According to ωB97M-V//ωB97X-D3(BJ), the gas-phase release of a singly charged hydrogen cation from Rh(O)H⁺ to form RhO (remark: not checked against measurements) has a 0 K dissociation energy of 6.79 eV. At the harmonic transition-state theory on rev-vdW-DF2 level, SiH2F2(ads) → SiH2F(ads) + F(ads) on Si-terminated PtSi(011) (axes b < a < c) (remark: this method missed its lab check on barriers) shows a log10 of the rate constant of the forward reaction in s⁻¹ at 200 °C of 4.7, a log10 of the rate constant of the forward reaction in s⁻¹ at 300 °C of 5.9, a log10 of the rate constant of the forward reaction in s⁻¹ at 400 °C of 6.7, a lg(k_rev/s⁻¹) at 300 °C, site-normalised, unit coverages of -2.7 and a log10 of the reaction probability per incident gas molecule at 300 °C of -7.4. At the r2SCAN level, an O atom (bonded to 2 In and 1 Ga; 2.97 Å from the defect) at an O vacancy holding one H (charge +1; as H on metal; the missing O was bonded to 2 Ga and 1 Zn; nearest metals Ga at 1.8 Å, Zn at 2.0 Å, Ga at 2.8 Å, Zn at 3.2 Å and In at 3.3 Å) in amorphous InGaZnO4 (remark: not checked against measurements; a learned potential made the glass; without the cell's charged background, about 0.2 eV higher per unit of positive charge; with the core hole its sign may differ) shows an initial-state oxygen 1s core-electron binding energy minus its mean value in the film without defects of 0.46 eV and an initial-state O 1s core-level binding energy shift relative to the same atom in the defect-free structure of -0.11 eV. According to r²SCAN+rVV10, a Si atom (in F3Si; bonded to 3 F, and to O of the surface) of reacted SiF4 (split into F3Si (on O) and F (on Si)) on dehydrated amorphous SiO2 with strained, exposed Si sites and 1.4 free OH/nm² (surface coverage 0.69 nm⁻²) (remark: one small patch, and a learned potential made the glass; the surface is metastable, as it has a lower form; other products may be lower) has a min. Si-F bond distance of 1.56 Å, a maximum Si–F bond length of 1.58 Å, a bond length between adsorbate Si and surface O of 1.57 Å and a vertical offset Δz from the highest non-H atom of the pre-adsorption surface of -0.2 Å. According to r²SCAN+rVV10, a rutile cell of 8 TiO2 formula units with 2 Ti replaced with Sc and 1 O atom removed (Imm2 configuration, lowest in energy of those found, (110) film with biaxial strain η = 0%) (remark: not checked against measurements; for one orientation of the dopants) has an average length of the bonds to titanium of 1.913 Å, a minimum first-shell bond length R_min of Ti of 1.762 Å, an effective co-ordination number of titanium of 5.2, a maximum titanium offset with respect to its site in the ideal structure of 0.41 Å, an average length of the bonds to scandium of 2.101 Å and a minimum first-shell bond length R_min of Sc of 2.078 Å. At the B3LYP-D4/C-PCM with no outer waters level, [Co(CH3O3S)(H2O)5]⁺ in aqueous solution (octahedral, quartet, ligand bound by 1 sulfuryl O; ligand, in any protonation state: methanesulfonate) shows a bond length from Co to the ligand's sulfuryl O of 2.118 Å, a shortest Co–Ow bond distance of 2.117 Å and a length of the longest cobalt–water bond of 2.128 Å. At the r2SCAN level, an In atom (bonded to 5 O and 1 H; to 6 O without the defect; 2.05 Å from the defect) at an O vacancy holding one H (charge -1; as H on metal; the missing O was bonded to 4 In; nearest metals In at 1.9 Å, In at 2.4 Å, In at 2.7 Å, In at 2.9 Å and In at 3.5 Å) in amorphous In-Ga-Zn-O (In:Ga:Zn = 2:1:1) (remark: such values missed their lab check, which had only other elements; a learned potential made the glass; it may ionize in a larger cell; metals trap two of the electrons, and in HSE06 such forms are almost never as stable as charge +1) shows a C_Q(¹¹⁵In) of -259 MHz and an electric-field-gradient (EFG) asymmetry η of 0.84. At the PBEsol + Landauer transport level, Co substituting for Mo at the (112)[1-10] symmetric tilt grain boundary in C11b MoSi2 (4.89 solute atoms per nm²) (remark: the same calculation in r2SCAN missed its lab check on pure metals' clean boundaries; the functionals differ widely on the added resistance; may not be converged; sensitive to the cell, as the crystal has few channels) shows an added area-specific resistance vs. the undoped boundary of 0.7 fΩ m², an ASR (area-specific resistance) of 14.4 fΩ m², an average electron reflection coefficient of 67.5 % and an area-normalized Landauer conductance of 0.04694 ×10¹⁵ S/m².